CaZn₂PI₃ (#6) was studied in GGA-PBEsol, where its m_e* equals 0.63 m₀.

Within GGA-PBEsol, RbK₂ReO₄ (rubidium potassium rhenium oxide) (#82) (remark: doubtful) is found to have a m_e* of 2.73 m₀.

Within GGA-PBEsol, BaCaMgTe₃ (barium calcium magnesium telluride) (#63) is found to have a m_e* of 0.41 m₀.

Within HSE, Al7P2As2Sb3 (R3m) (remark: doubtful) is found to have a m_e* of 0.35 m₀.